First-principles data

Calculations on V_O near the a-HfO$_{2}$/a-InGaZnO$_{4}$ interface (0.8 Å into the amorphous HfO2 from interface 1, at a site bonded to 1 Ga + 2 Hf + 1 Zn) with HSE06 (remark: one site in one model; one charge is only metastable; a nearby site is lower; a lower state of another sort isn't counted; includes a wider rearrangement of the stack; not converged with the cell's size; a lower structure may be missing; this method missed its lab check) yield an E(+2/+1) − E$_{V}$, with E$_{V}$ of amorphous InGaZnO$_{4}$ of 4.55 eV, a depth of the (+2/+1) defect level below the conduction band edge of amorphous InGaZnO$_{4}$ of -1.92 eV, an E(+2/+1) − E$_{V}$, with E$_{V}$ of amorphous HfO$_{2}$ of 4.26 eV, a depth of the (+2/+1) defect level below the conduction band edge of amorphous HfO$_{2}$ of 1.29 eV, an E(+2/0) − E$_{V}$, with E$_{V}$ of amorphous InGaZnO$_{4}$ of 3.90 eV and a depth of the (+2/0) defect level below the conduction band edge of amorphous InGaZnO$_{4}$ of -1.28 eV.